DFT results

HSEsol gives ZnLi$_{3}$ in Pm$\bar{3}$m, cubic a V/N of 17 Å3/atom.

AFQMC predicts that hexagonal zinc telluride in P6$_{3}$mc, hexagonal has a cohesive energy E$_{c}$ of 2.477 eV/atom. Measurements on ZnTe (F-43m) find a cohesive energy of 2.28 eV per atom (heats of formation).

WC gives HfTa2 in P-62m a DOS within ~0.2 eV of E$_{F}$ of 1.482 states/eV per atom.

DFT-PBEsol predicts that Na$_{4}$ZnSb$_{2}$ in R$\bar{3}$m, rhombohedral has a ΔH$_{f}$ of -0.3 eV/atom.

DFT (LDA) predicts that ZnGa$_{2}$S$_{2}$Te$_{2}$ in C2, monoclinic (remark: without LO-TO splitting) has a highest optical phonon frequency at Γ of 330 cm-1.

SCAN gives ScIn$_{2}$AlN$_{4}$ in Amm2, orthorhombic (remark: doubtful) a reciprocal of the direction-averaged inverse hole effective mass of 1.152 mₑ.

DFT-PBEsol predicts that CaAlGa$_{3}$O$_{7}$ in P1, triclinic (+2% [010] uniaxial strain, lateral dimensions fixed) has a wavenumber of the lowest-lying optical phonon at the Brillouin zone centre (negative if imaginary) of 82.93 cm-1.

DFT-PBEsol predicts that Au3Rb2KCs3F3 in Cm has a V/N of 31 Å3/atom.